{"formula": "monoclinic HfO2", "sg": "P21/c", "case": "Ca on Hf's site next to Sn on Hf's site, charge -2, atom: Sn with 6 O at 1.97 to 2.15 Å, part of the defect", "xc": "PBEsol ΔSCF on r²SCAN geometries", "remark": "such values missed their lab check, which had only other elements", "Sn 3d binding energy minus that of tin substituting for hafnium in charge state 0 [eV]": -0.49}
{"formula": "dissociation of adsorbed ScBr3 to adsorbed ScBr2 and Br on Sc/Si-terminated ScSi(010) (unit cell with c < a < b)", "xc": "harmonic transition-state theory on r²SCAN+rVV10//rev-vdW-DF2", "remark": "the same calculation in rev-vdW-DF2 missed its lab check on barriers", "log10 of the forward rate constant in s⁻¹ at 200 °C": 6.0, "log10 of the forward rate constant in s⁻¹ at 300 °C": 7.2, "log10 of the forward rate constant in s⁻¹ at 400 °C": 8.0, "log10 of the reverse reaction rate per site in s⁻¹ at unit coverages and 300 °C": 10.3, "reactive sticking coefficient at 300 °C (log10)": 0.0}
{"formula": "initially bare Si0.5Ge0.5(100), with buckled dimers (p(2×2)), after adsorbing 0.8 O per nm²", "case": "reaction 1/2 O2(g) → O(surface), 1.23 nm² cell", "xc": "r²SCAN+rVV10", "remark": "this method missed its lab check on metals; a rebuilt layer, which a real surface needn't reach; one random arrangement of the alloy", "ΔE_r averaged over coverage from 0 to this value [eV]": -3.84}
{"formula": "N on O's site near the interface of SiO2 on Si(001)", "case": "1.3 Å into the amorphous SiO2 from interface 2, at a site bonded to 2 Si", "xc": "r2SCAN meta-GGA", "remark": "one site in one model; shallow levels aren't counted; includes a wider rearrangement of the stack", "thermodynamically stable charge state across the entire band gap of Si [e]": -1}
{"formula": "InP (indium phosphide)", "case": "complex of antisite phosphorus on the indium sublattice and an indium vacancy, charge -1, Cs symmetry, local vibrational mode: the 10th highest of 10 found about its light atoms, in a phonon gap", "xc": "r2SCAN meta-GGA", "remark": "further local modes may be missing", "kinetic energy distribution (KED) fraction for the P atom in the defect": 0.24, "fraction of the mode's kinetic energy on one P atom 2.29 Å from the defect P (larger fraction of 2 such atoms)": 0.15, "fractional contribution to the mode kinetic energy from the lesser contributor of 2 phosphorus atoms 2.29 Å from the defect's phosphorus": 0.11, "fractional contribution to the mode kinetic energy from one P neighbor 2.28 Å from the defect's P": 0.11, "fractional contribution to the mode kinetic energy from one P neighbor 2.19 Å from the defect's P": 0.10, "angle between ⟨100⟩ and the displacement of the defect P atom [°]": 9}
{"formula": "α-quartz GeO2", "sg": "P3121", "case": "Al on Ge's site next to N on O's site, charge +1, C1 symmetry, local vibrational mode: the highest of 5 found about its light atoms, mainly a stretch of O-N", "xc": "PBEsol at r²SCAN's lattice", "remark": "its lab check passed, but had no case like this", "mode frequency (harmonic) [cm⁻¹]": 1186}
{"formula": "bare SnO2(110) in the rutile structure", "case": "ordered monolayer of the phosphonic acid C12H24F3O3P (R-PO(OH)2 → RPO3H* + H*, R = 12,12,12-trifluorododecyl, H* on a surface anion)", "xc": "rev-vdW-DF2", "remark": "not checked against measurements; sensitive to the slab's thickness; a small difference, which magnifies errors; at one density or more, not every molecule is bonded to the surface; at one density or more, a proton has passed between the heads, so the equation gives their average form", "incremental reaction energy per added molecule (3.11 → 4.66 nm⁻², negative if exothermic) [eV]": -1.9}
{"formula": "amorphous In-Ga-Zn-O (In:Ga:Zn = 10:1:1)", "case": "O atom (bonded to 2 In and 1 Zn; to 3 In and 1 Zn without the defect; 3.34 Å from the defect) at an O vacancy (charge +2; the missing O was bonded to 2 In and 1 Zn; nearest metals In at 2.4 Å, Zn at 2.5 Å, In at 2.6 Å, In at 3.3 Å and In at 3.6 Å)", "xc": "HSE06 on r²SCAN geometries", "remark": "such values missed their lab check; a learned potential made the glass; the structure isn't a minimum in HSE06; includes a lasting rearrangement of the glass", "¹⁷O NMR quadrupolar coupling parameter C_Q [MHz]": 3.98}
{"formula": "CH3OH* → CH2OH* + H* on Si-terminated ZrSi2(021) (c < a < b)", "xc": "rev-vdW-DF2", "length of the breaking C-H bond in the transition state [angstrom]": 1.65, "rigid-slab imaginary frequency at the first-order saddle point, given as a positive number [cm⁻¹]": 906, "net charge on the adsorbate at the saddle point (Bader partitioning) [e]": -0.74, "ZPE correction to the forward barrier [eV]": -0.19}
{"formula": "gas-phase dissociation Co(CO)(NO)(py)⁻ → Co(CO)(py)⁻ + NO", "case": "py: pyridine", "xc": "ωB97M-V//ωB97X-D3(BJ)", "remark": "not checked against measurements; spin-contaminated; a ground state's spin is unsure", "ΔE of dissociation at 0 K [eV]": 1.80}
{"formula": "a-Ga-Zn-O (cation ratio Ga:Zn = 1:2)", "case": "O atom (bonded to 2 Ga and 1 Zn; 3.02 Å from the defect) at interstitial H (charge -1; as H on metal; nearest metals Ga at 1.6 Å, Zn at 1.7 Å, Zn at 2.8 Å, Ga at 3.1 Å and Zn at 3.4 Å)", "xc": "r2SCAN meta-GGA", "remark": "not checked against measurements; a learned potential made the glass; usually not the lowest form at this charge; includes a lasting rearrangement of the glass; without the cell's charged background, about 0.2 eV higher per unit of positive charge; with the core hole its sign may differ", "initial-state ΔBE(O 1s) vs. the O mean in the defect-free film [eV]": 0.21, "O 1s binding energy shift in the initial-state approximation, relative to the same atom without the defect [eV]": -0.19}
{"formula": "low-cristobalite SiO2(101) (single-silanol coverage: 4.9 nm⁻²)", "case": "band of the skeletal bend at C bonded to three C and Ru (the 3rd highest in wavenumber of 4 such; 2 modes per cell) at the reacting site after the step O-H* + Ru(EtCp)(dmpd) → O-Ru(dmpd)* + EtCpH (dmpd = 2,4-dimethylpentadienyl), 1.6 nm² cell", "xc": "GGA-PBEsol", "remark": "not checked against measurements; the product may have lower forms; rough, from few k-points", "infrared band strength per cell, summed over the two in-plane axes [km/mol]": 4.8}
{"formula": "F-43m GaP host with thallium incorporated at 3.12% of the gallium lattice positions (7.7×10²⁰ cm⁻³)", "case": "periodic array of neutral dopants, at the undoped r2SCAN lattice, no spin-orbit coupling", "xc": "HSE06 on r²SCAN geometries", "remark": "not checked against measurements", "valence-band shift ΔE_v relative to the undoped crystal, aligned at the host cores [eV]": 0.037, "retained spectral weight at the valence band maximum (VBM) [%]": 97, "projection of the VBM state onto Tl [%]": 1.7, "doping-induced conduction band edge shift (aligned at the host cores) [eV]": 0.002, "unfolded spectral weight of the conduction band minimum [%]": 98, "projection of the CBM state onto Tl [%]": 2.9}
{"formula": "HfO2:In (Pca2₁, 6.25% cation-site substitution, 1.56% of O sites vacant for charge balance)", "case": "(001) film at +2% biaxial strain, one quasi-random Hf30In2O63 cell, uniform polarization reversal with the polar and spacer layers swapping roles", "xc": "GGA-PBEsol", "remark": "the same calculation in r2SCAN+rVV10 missed its lab check; real films switch at far lower fields", "theoretical intrinsic coercivity from the steepest slope of the polarization-reversal path, forward [MV/cm]": 31.4, "intrinsic coercive field from max. dE/dP along the path, backward switching [MV/cm]": 37.6}
{"formula": "α-aluminum oxide", "case": "silicon incorporated on the aluminum sublattice, net spin 1 μB at charge -2 and 0 μB at charge -3", "xc": "HSE06 hybrid DFT", "offset ΔQ of the potential energy curve minima for charge states -2 and -3 [amu^½ Å]": 5.17, "largest shift in atomic position between the relaxed -2 and -3 charge states [angstrom]": 0.74}
{"formula": "zinc-blende GaP", "sg": "F-43m", "case": "Au on Ga's site, charge -1, spin 1/2, about Cs symmetry, nucleus: Ga with 4 P at 2.32 to 2.37 Å, 5.95 Å from the atom with the most spin", "xc": "PBEsol on HSE06 geometries", "remark": "the isotropic part lacks core polarization", "A_iso(⁶⁹Ga) [MHz]": 32.7, "anisotropic part (A∥ − a_iso)/2 of the ⁶⁹Ga hyperfine interaction [MHz]": 3.79}